First-principles data

wurtzite gallium(III) nitride, Sc_Ga-Zn_Ga associate, charge 0, spin 1/2, about Cs symmetry, nucleus: Ga with 4 N at 1.93 to 1.96 Å, 1.95 Å from the atom with the most spin, mean of 2 alike
functional: r²SCAN on HSE06 geometries
remark: the isotropic part lacks core polarization; in a test radical the isotropic part was over 25% off the all-electron value
isotropic ⁶⁹Ga hyperfine coupling a: -74.0 MHz
axial ⁶⁹Ga hyperfine coupling b (A∥ = a + 2b): 1.71 MHz

ZB gallium(III) arsenide, O_As-Si_Ga associate, charge -1, spin 1/2, about Cs symmetry, nucleus: Ga with 4 As at 2.46 to 2.48 Å, 4.48 Å from the atom with the most spin, mean of 2 alike
functional: DD-PBE0 on HSE06 geometries
remark: this charge is never the stable one; the isotropic part lacks core polarization
isotropic ⁶⁹Ga hyperfine coupling a: 158 MHz
axial ⁶⁹Ga hyperfine coupling b (A∥ = a + 2b): 5.34 MHz

β-gallia (C2/m), Fe_Ga-Mg_Ga associate, charge -1, spin 5/2, on the Ga site with 6 O at a mean 2.00 Å and the Ga site with 6 O at a mean 2.00 Å, about C1 symmetry, nucleus: Ga with 4 O at 1.81 to 1.87 Å, 3.26 Å from the atom with the most spin
functional: HSE
remark: the isotropic part lacks core polarization
isotropic ⁶⁹Ga hyperfine coupling a: 9.75 MHz
axial ⁶⁹Ga hyperfine coupling b (A∥ = a + 2b): 1.03 MHz

zincblende gallium(III) phosphide (F-43m), O_P-v_Ga associate, charge -1, spin 1/2, about C1 symmetry, nucleus: Ga with 4 P at 2.36 to 2.41 Å, 5.58 Å from the atom with the most spin
functional: PBEsol on HSE06 geometries
remark: the isotropic part lacks core polarization
isotropic ⁶⁹Ga hyperfine coupling a: 44.0 MHz
axial ⁶⁹Ga hyperfine coupling b (A∥ = a + 2b): 7.97 MHz

m-zirconium oxide, Ga_Zr-La_Zr associate, charge -1, spin 1/2, about C1 symmetry, nucleus: Ga with 5 O at 1.91 to 2.05 Å, part of the defect, 2.89 Å from the atom with the most spin
functional: r²SCAN on HSE06 geometries
remark: this charge is never the stable one; the isotropic part lacks core polarization; in a test radical the isotropic part was over 25% off the all-electron value
isotropic ⁶⁹Ga hyperfine coupling a: -40.7 MHz
axial ⁶⁹Ga hyperfine coupling b (A∥ = a + 2b): 0.58 MHz

wurtzite aluminium nitride, Ga_Al-Hf_Al associate, charge 0, spin 1/2, about C1 symmetry, nucleus: Ga with 4 N at 1.93 to 1.95 Å, part of the defect, 3.14 Å from the atom with the most spin
functional: r²SCAN on HSE06 geometries
remark: rough, as it's sensitive to the k-mesh; the isotropic part lacks core polarization; in a test radical the isotropic part was over 25% off the all-electron value
isotropic ⁶⁹Ga hyperfine coupling a: -10.4 MHz
axial ⁶⁹Ga hyperfine coupling b (A∥ = a + 2b): -0.82 MHz